Computed values

formula  space group  system  functional  inelastic lifetime τ of 2 eV electrons in the G0W0 approximation [fs]  hot-electron inelastic mean free path at 2 eV calculated with G0W0 [nm]  hot-hole lifetime at 2 eV (G0W0) [fs]  inelastic mean free path (IMFP) of 2 eV holes from G₀W₀ [nm]  hot-electron inelastic mean free path at 5 eV calculated with G0W0 [nm]
MgN4W3  Pm-3m  start: r²SCAN  G0W0@r2SCAN  3.1  1.43  3.2  2.7  0.9